According to binary-encounter-Bethe (BEB) theory on G0W0 levels//ωB97X-D3(BJ), gaseous GaMe(AsH3) (name: (arsine)(methyl)gallium) (remark: this method missed its lab check) has a peak electron-impact total ionization cross section (TICS) of 12.8 Å².

At the PBEsol ΔSCF on r2SCAN+rVV10 geometries level, a surface Cu atom (bonded to 9 Cu, and to Cl of the adsorbate; 0.1 Å above the adsorbate-free surface's top heavy atom; one of 3 alike) beside intact adsorbed Al2Cl6 on bare Cu(111) (coverage 1.14 per nm²) (remark: its lab check passed, but had no case like this; partly dissociated, with a bond stretched by over 18%; at best metastable, as a reacted form is lower) shows a Cu 2p3/2 BE (vs. E$_{F}$, one-point calibration to experiment) of 932.58 eV and a Cu 2p3/2 chemical shift referenced to the substrate's own Cu 2p3/2 line of -0.23 eV.

According to ωB97M-V/SMD//B3LYP-D4 with no outer waters, aqueous [Ta(C3H4O3)(OH)4]⁻ (distorted octahedral, singlet, ligand bound by 1 alcohol O and 1 carboxyl O; ligand, in any protonation state: L-lactate) has a WBI for Ta–O (ligand alcohol donor) of 0.82, a Ta–O(carboxyl) Wiberg bond index of 0.42, a smallest Ta–O(hydroxide) Wiberg bond index (WBI) of 0.76 and a largest Ta–hydroxide Wiberg bond order of 0.82.

At the rev-vdW-DF2//r2SCAN+rVV10 level, CF4 adsorbed on chlorinated monoclinic HfO2(-111), with 2.3 terminal Cl and 6.9 bridging Cl per nm² (coverage 0.76 per nm², intact) (remark: not checked against measurements) shows an adsorption energy (negative if bound) of -0.16 eV.